- SrAg2Ge2 [I4/mmm], r2SCAN structure: LAK + Boltzmann transport with a constant mean free path (remark: not checked against measurements) transverse Lorentz-force magnetoresistance Δρ/ρ (mean over three axes, B × MFP = 100 T nm) 0.61 %, transverse Lorentz-force magnetoresistance Δρ/ρ (mean over three axes, B × MFP = 1000 T nm) 22 %, orbital magnetoresistance with field parallel to current (average of three axes, B times mean free path = 100 T nm) 0.27 %, orbital magnetoresistance with field parallel to current (average of three axes, B times mean free path = 1000 T nm) 11 %
- TaIr [Pmma, #51], r2SCAN structure, axes b < c < a: PBEsol + Boltzmann transport with a constant mean free path (remark: not checked against measurements) transverse Lorentz-force magnetoresistance Δρ/ρ (mean over three axes, B × MFP = 100 T nm) 2.2 %, transverse Lorentz-force magnetoresistance Δρ/ρ (mean over three axes, B × MFP = 1000 T nm) 40 %, orbital magnetoresistance with field parallel to current (average of three axes, B times mean free path = 100 T nm) 0.50 %, orbital magnetoresistance with field parallel to current (average of three axes, B times mean free path = 1000 T nm) 8.2 %
- BaPd4B [Pnma], r2SCAN structure, axes b < a < c: LAK + Boltzmann transport with a constant mean free path (remark: not checked against measurements) transverse Lorentz-force magnetoresistance Δρ/ρ (mean over three axes, B × MFP = 100 T nm) 4.4 %, transverse Lorentz-force magnetoresistance Δρ/ρ (mean over three axes, B × MFP = 1000 T nm) 110 %, orbital magnetoresistance with field parallel to current (average of three axes, B times mean free path = 100 T nm) 2.5 %, orbital magnetoresistance with field parallel to current (average of three axes, B times mean free path = 1000 T nm) 38 %
- Ni₂TaAl [Fm3̄m, #225], r2SCAN structure: r²SCAN + Boltzmann transport with a constant mean free path (remark: not checked against measurements; the lattice has imaginary phonons at 295 K in one or more functionals) transverse Lorentz-force magnetoresistance Δρ/ρ (mean over three axes, B × MFP = 100 T nm) 0.59 %, transverse Lorentz-force magnetoresistance Δρ/ρ (mean over three axes, B × MFP = 1000 T nm) 34 %, orbital magnetoresistance with field parallel to current (average of three axes, B times mean free path = 100 T nm) 0.23 %, orbital magnetoresistance with field parallel to current (average of three axes, B times mean free path = 1000 T nm) 4.5 %
- NbGa₃ [I4/mmm, #139], r2SCAN structure: r²SCAN + Boltzmann transport with a constant mean free path (remark: not checked against measurements) transverse Lorentz-force magnetoresistance Δρ/ρ (mean over three axes, B × MFP = 100 T nm) 3.3 %, transverse Lorentz-force magnetoresistance Δρ/ρ (mean over three axes, B × MFP = 1000 T nm) 76 %, orbital magnetoresistance with field parallel to current (average of three axes, B times mean free path = 100 T nm) 0.77 %, orbital magnetoresistance with field parallel to current (average of three axes, B times mean free path = 1000 T nm) 6.9 %
- Li7Ge2 [Cmmm], r2SCAN structure, axes c < a < b: r²SCAN + SOC + Boltzmann transport with a constant mean free path (remark: not checked against measurements) transverse Lorentz-force magnetoresistance Δρ/ρ (mean over three axes, B × MFP = 100 T nm) 0.96 %, transverse Lorentz-force magnetoresistance Δρ/ρ (mean over three axes, B × MFP = 1000 T nm) 42 %, orbital magnetoresistance with field parallel to current (average of three axes, B times mean free path = 100 T nm) 0.40 %, orbital magnetoresistance with field parallel to current (average of three axes, B times mean free path = 1000 T nm) 19 %
- SrPdIn [Pnma], r2SCAN structure, axes b < a < c: r²SCAN + SOC + Boltzmann transport with a constant mean free path (remark: not checked against measurements) transverse Lorentz-force magnetoresistance Δρ/ρ (mean over three axes, B × MFP = 100 T nm) 4.1 %, transverse Lorentz-force magnetoresistance Δρ/ρ (mean over three axes, B × MFP = 1000 T nm) 96 %, orbital magnetoresistance with field parallel to current (average of three axes, B times mean free path = 100 T nm) 1.4 %, orbital magnetoresistance with field parallel to current (average of three axes, B times mean free path = 1000 T nm) 23 %
- NaAg₂ [Fd3̄m, #227], r2SCAN structure: PBEsol + Boltzmann transport with a constant mean free path (remark: not checked against measurements) transverse Lorentz-force magnetoresistance Δρ/ρ (mean over three axes, B × MFP = 100 T nm) 1.1 %, transverse Lorentz-force magnetoresistance Δρ/ρ (mean over three axes, B × MFP = 1000 T nm) 36 %, orbital magnetoresistance with field parallel to current (average of three axes, B times mean free path = 100 T nm) 0.42 %, orbital magnetoresistance with field parallel to current (average of three axes, B times mean free path = 1000 T nm) 22 %
- La3GaBr3 [Pm-3m], r2SCAN structure: LAK + Boltzmann transport with a constant mean free path (remark: not checked against measurements; without dispersion, so weakly bound layers or chains may lie too far apart) transverse Lorentz-force magnetoresistance Δρ/ρ (mean over three axes, B × MFP = 100 T nm) 1.3 %, transverse Lorentz-force magnetoresistance Δρ/ρ (mean over three axes, B × MFP = 1000 T nm) 45 %, orbital magnetoresistance with field parallel to current (average of three axes, B times mean free path = 100 T nm) 0.33 %, orbital magnetoresistance with field parallel to current (average of three axes, B times mean free path = 1000 T nm) 3.8 %
- YCu₄In [F4̄3m, #216], r2SCAN structure: LAK + Boltzmann transport with a constant mean free path (remark: not checked against measurements; its Fermi surface is small, so slight doping could change this greatly) transverse Lorentz-force magnetoresistance Δρ/ρ (mean over three axes, B × MFP = 100 T nm) 5.9 %, transverse Lorentz-force magnetoresistance Δρ/ρ (mean over three axes, B × MFP = 1000 T nm) 320 %, orbital magnetoresistance with field parallel to current (average of three axes, B times mean free path = 100 T nm) 0.24 %, orbital magnetoresistance with field parallel to current (average of three axes, B times mean free path = 1000 T nm) 2.4 %
- LaRh₆Ge₄ [P6̄m2, #187], r2SCAN structure: HSE06 + Boltzmann transport with a constant mean free path (remark: not checked against measurements) transverse Lorentz-force magnetoresistance Δρ/ρ (mean over three axes, B × MFP = 100 T nm) 1.1 %, transverse Lorentz-force magnetoresistance Δρ/ρ (mean over three axes, B × MFP = 1000 T nm) 35 %, orbital magnetoresistance with field parallel to current (average of three axes, B times mean free path = 100 T nm) 0.31 %, orbital magnetoresistance with field parallel to current (average of three axes, B times mean free path = 1000 T nm) 9.1 %
- Ag₅Pb₂O₆ [P3̄1m, #162], r2SCAN structure: HSE06 + Boltzmann transport with a constant mean free path (remark: not checked against measurements) transverse Lorentz-force magnetoresistance Δρ/ρ (mean over three axes, B × MFP = 100 T nm) 0.14 %, transverse Lorentz-force magnetoresistance Δρ/ρ (mean over three axes, B × MFP = 1000 T nm) 10 %, orbital magnetoresistance with field parallel to current (average of three axes, B times mean free path = 100 T nm) 0.008 %, orbital magnetoresistance with field parallel to current (average of three axes, B times mean free path = 1000 T nm) 0.37 %